Computed values

We ran DFT (r2SCAN) on the interface between Ti<sub>3</sub>SiC<sub>2</sub> and CdSe (0001) and found that its specific interface energy γ<sub>i</sub> is -1.13 J/m^2. When the interface between ErSi and SiGe (001) is calculated with DFT (r2SCAN), the specific interface energy γ<sub>i</sub> is 0.945 J/m^2. We ran r²SCAN+rVV10 with HSE06 band edges on P3221 SiO2(10-10) on P2/c Lu2WO6(101) and found that its band offset VBM(SiO<sub>2</sub>) − VBM(Lu<sub>2</sub>WO<sub>6</sub>) is -0.208 eV and its band offset CBM(SiO<sub>2</sub>) − CBM(Lu<sub>2</sub>WO<sub>6</sub>) is 2.91 eV. We ran DFT (r2SCAN) on the interface between Tl and CdSe (10-10) and found that its specific interface energy γ<sub>i</sub> is 0.0941 J/m^2. When orthorhombic perovskite NdScO<sub>3</sub> (100) with a face-centered cubic Al (110) overlayer is calculated with r²SCAN+rVV10, the minimum atom–atom distance between film and substrate is 1.78 Å and the interface dipole is 1.12 eV. We ran r²SCAN+rVV10 on ε-GaSe (0001) with a rhombohedral CdCl<sub>2</sub> (0001) overlayer and found that its W<sub>sep</sub> is 0.233 J/m^2, its minimum atom–atom distance between film and substrate is 3.81 Å and its interface dipole is -0.0387 eV. When the Ta (110)–rock salt-structured HfN (001) interface is calculated with r²SCAN+rVV10, the W<sub>sep</sub> is 3.31 J/m^2, the work of adhesion W<sub>ad</sub> (at most 2γ_metal) is 3.31 J/m^2, the contact angle is 81.0 deg and the separation between the metal and substrate slabs is 2.23 Å. We ran r²SCAN+rVV10 on tetragonal Ga<sub>2</sub>AsP (001) [zincblende (100)] with a B3 BeTe (100) overlayer, lattice match 4 and found that its W<sub>sep</sub> is 2.20 J/m^2, its minimum atom–atom distance between film and substrate is 2.19 Å and its interface dipole is 0.288 eV.